DFT results

Compound; Symmetry; Method; Remark; Result
Mo3La2O12; P-42_1m; r²SCAN; -; "elastic modulus c11 89.6 GPa; elastic modulus c12 37.5 GPa; elastic modulus c13 32.3 GPa; elastic modulus c33 81.8 GPa; elastic modulus c44 18.3 GPa; elastic modulus c66 22.4 GPa"
CrO5Se; P-1; r²SCAN; -; "elastic modulus c11 141 GPa; elastic modulus c12 45.8 GPa; elastic modulus c13 62.4 GPa; elastic modulus c22 144 GPa; elastic modulus c23 55.1 GPa; elastic modulus c33 226 GPa"
InAu2Sr5; I4/mcm; r²SCAN; -; "elastic modulus c11 43.1 GPa; elastic modulus c12 26.9 GPa; elastic modulus c13 20.8 GPa; elastic modulus c33 40.8 GPa; elastic modulus c44 13.4 GPa; elastic modulus c66 18.4 GPa"
CuBaAs2O7; P2_1/c; r²SCAN; -; "elastic modulus c44 39.3 GPa; elastic modulus c55 36.7 GPa; elastic modulus c66 35.4 GPa; elastic modulus c15 -14.4 GPa; elastic modulus c25 -5.1 GPa; elastic modulus c35 -2.7 GPa"
NaGdCoWO6; P21; r2SCAN+U; -; elastic modulus c46 -0.3 GPa
BaAsF5; P-1; r²SCAN; -; "elastic modulus c24 2.4 GPa; elastic modulus c25 3.3 GPa; elastic modulus c26 -3.8 GPa; elastic modulus c34 4.7 GPa; elastic modulus c35 -5.8 GPa; elastic modulus c36 -2.8 GPa"
Pt2La5Si2; Cmce; r²SCAN; elastically unstable; "elastic modulus c11 89.5 GPa; elastic modulus c12 48.2 GPa; elastic modulus c13 49.5 GPa; elastic modulus c22 116 GPa; elastic modulus c23 45.7 GPa; elastic modulus c33 104 GPa"
In3RbS5; P2/m; r2SCAN+rVV10; -; "elastic modulus c11 66.2 GPa; elastic modulus c12 16.7 GPa; elastic modulus c13 33.7 GPa; elastic modulus c22 110 GPa; elastic modulus c23 24.1 GPa; elastic modulus c33 75.4 GPa"
CuSc6Sb2; P-62m; r²SCAN; -; "elastic modulus c11 140 GPa; elastic modulus c12 46.8 GPa; elastic modulus c13 54.1 GPa; elastic modulus c33 95.9 GPa; elastic modulus c44 52.7 GPa"
Sn4PdNiCa2; Amm2; r²SCAN; -; "elastic modulus c44 26.3 GPa; elastic modulus c55 19.4 GPa; elastic modulus c66 55.7 GPa"
C26H24N2O6; P-1; r2SCAN+rVV10; -; "elastic modulus c24 1.7 GPa; elastic modulus c25 0.4 GPa; elastic modulus c26 4.0 GPa; elastic modulus c34 0.9 GPa; elastic modulus c35 -0.8 GPa; elastic modulus c36 -0.2 GPa"
Cu2Ba3Cs2Sb2S10; C2/m; r2SCAN+rVV10; -; elastic modulus c46 -2.8 GPa
Ga4CuIr3La2; P-4m2; r²SCAN; -; "elastic modulus c11 153 GPa; elastic modulus c12 110 GPa; elastic modulus c13 121 GPa; elastic modulus c33 164 GPa; elastic modulus c44 32.3 GPa; elastic modulus c66 4.7 GPa"
Zr2Ir2BiSb; Pm; r²SCAN; -; "elastic modulus c11 247 GPa; elastic modulus c12 107 GPa; elastic modulus c13 107 GPa; elastic modulus c22 247 GPa; elastic modulus c23 107 GPa; elastic modulus c33 245 GPa"
DySI; Pmmn; r2SCAN+rVV10; -; "elastic modulus c11 66.3 GPa; elastic modulus c12 18.7 GPa; elastic modulus c13 9.0 GPa; elastic modulus c22 97.5 GPa; elastic modulus c23 13.7 GPa; elastic modulus c33 16.0 GPa"
AlMg3Ca4; P4/mmm; r²SCAN; -; "elastic modulus c11 41.6 GPa; elastic modulus c12 22.1 GPa; elastic modulus c13 24.9 GPa; elastic modulus c33 36.8 GPa; elastic modulus c44 34.0 GPa; elastic modulus c66 29.3 GPa"
Cu2SrO3; Cmmm; r²SCAN; -; "elastic modulus c11 292 GPa; elastic modulus c12 145 GPa; elastic modulus c13 31.8 GPa; elastic modulus c22 306 GPa; elastic modulus c23 42.3 GPa; elastic modulus c33 111 GPa"
Pd3Sr2Ge; R-3m; r²SCAN; -; "elastic modulus c11 133 GPa; elastic modulus c12 51.0 GPa; elastic modulus c13 61.8 GPa; elastic modulus c33 145 GPa; elastic modulus c44 12.2 GPa; elastic modulus c14 -2.0 GPa"
Pt4Zn3In; I4/mmm; r²SCAN; -; "elastic modulus c11 263 GPa; elastic modulus c12 159 GPa; elastic modulus c13 153 GPa; elastic modulus c33 253 GPa; elastic modulus c44 70.1 GPa; elastic modulus c66 105 GPa"
Sr4AlTaO8; Cmmm; r²SCAN; -; "elastic modulus c44 75.2 GPa; elastic modulus c55 84.5 GPa; elastic modulus c66 73.5 GPa"
TiTeSe; P2/m; r2SCAN+rVV10; -; "elastic modulus c11 94.2 GPa; elastic modulus c12 26.0 GPa; elastic modulus c13 11.9 GPa; elastic modulus c22 91.0 GPa; elastic modulus c23 16.2 GPa; elastic modulus c33 32.7 GPa"
V10Mg9O24; P-1; r2SCAN+U; -; "elastic modulus c24 -16.6 GPa; elastic modulus c25 0.4 GPa; elastic modulus c26 6.8 GPa; elastic modulus c34 -4.0 GPa; elastic modulus c35 -3.0 GPa; elastic modulus c36 -1.8 GPa"
Ba2PtTiO6; Fm-3m; r²SCAN; -; "elastic modulus c11 308 GPa; elastic modulus c12 117 GPa; elastic modulus c44 101 GPa"
La2CaSi2; P4/mbm; r²SCAN; -; "elastic modulus c11 104 GPa; elastic modulus c12 37.6 GPa; elastic modulus c13 34.6 GPa; elastic modulus c33 110 GPa; elastic modulus c44 50.2 GPa; elastic modulus c66 50.5 GPa"